First-principles data

Within PBEsol on rescaled r2SCAN geometries, a C interstitial in W (Pm-3n) (in equilibrium with CH₄ and H₂ at 1 bar each, compound phases excluded) (remark: the same calculation in r2SCAN missed its lab check on heats of solution) is found to have a log₁₀ solubility of C (C/host atomic ratio) at 100 °C of -30.8, a log₁₀ solubility of C (C/host atomic ratio) at 400 °C of -14.5 and a log₁₀ solubility of C (C/host atomic ratio) at 800 °C of -6.7.
Within PBEsol at r2SCAN's lattice, S on O's site in monoclinic HfO2 (P21/c) (charge +2, at a 3-fold site of O, C1 symmetry, atom: the defect's S, with 1 O and 3 Hf as neighbours) is found to have a largest wavenumber from the one-atom partial Hessian (rest of the lattice frozen) of 445 cm^-1.
the reaction H2* → 2 H* on Al-terminated RuAl(100) precovered with 3.7 N(CH3)2 per nm² (1.07 nm² cell) was studied in RPBE//rev-vdW-DF2 (remark: the layer has a lower arrangement that the search missed; counts from the reactant's rearranged layer), where its reverse reaction barrier with respect to separately adsorbed products equals 1.25 eV, its E_TS − E(gas-phase reactant) equals 1.14 eV and its TS energy shift, covered minus clean surface, gas-referenced equals 0.15 eV.
Within DFT-r2SCAN, brittle cleavage along a (111) sheet of Ag solutes occupying Cu lattice sites in Cu (Fm-3m) (Ag coverage 9.04 atoms nm⁻² or 1 per 2 primitive 1×1 cells, no net cell charge, cleavage through a 2.06 Å interlayer gap) (remark: not checked against measurements) is found to have a relaxed W_sep (total for the two surfaces) of 2.42 J/m².
Within ωB97X-D3(BJ), the gas-phase abstraction by Cl from Ir(N,N'-dimethylacetamidinate)(CO)₂, giving Ir(CH₃NC(CH₃)NCH₂)(CO)₂ + HCl (Me-amd: N,N'-dimethylacetamidinate) is found to have an entropy of the doublet transition state relative to the separated reactants at 298 K and 1 bar of -138.4 J/(mol K) and a ΔZPE‡ (doublet, relative to separated reactants) of -7.2 kJ/mol.
An O atom (bonded to 2 In and 1 Ga at 1.87 to 2.14 Å) (the higher in coupling of 2 such) in a-In-Ga-O (cation ratio In:Ga = 2:1) (quenched sample no. 8, free of defects) was studied in HSE06 on r2SCAN geometries (remark: such values missed their lab check; a learned potential made the glass), where its ¹⁷O quadrupolar coupling constant C_Q equals 4.10 MHz.
An O atom (bonded to 4 Zn; 3.94 Å from the defect) at interstitial H (charge +1; as a hydroxyl; nearest metals Ga at 2.4 Å, Zn at 2.4 Å, Zn at 2.5 Å, Zn at 2.9 Å and Zn at 3.0 Å) in a-Ga-Zn-O (cation ratio Ga:Zn = 1:2) was studied in DFT-r2SCAN (remark: not checked against measurements; a learned potential made the glass; includes a lasting rearrangement of the glass; without the cell's charged background, about 0.2 eV higher per unit of positive charge; with the core hole its sign may differ), where its initial-state O 1s binding energy relative to the average for oxygen in the defect-free film equals -0.16 eV and its O 1s binding energy shift without final-state effects, relative to the same atom in the absence of the defect equals 0.14 eV.
Within DFT-HSE06, a substitutional Ag impurity at the Zr site in HfZrO₄ (Cmmm) (chemical potentials referenced to the elemental phases) (remark: a hybrid suits this metal reservoir poorly; not checked against measurements) is found to have a defect formation energy of the -3 charge state for E_F at the valence band edge of 18.93 eV.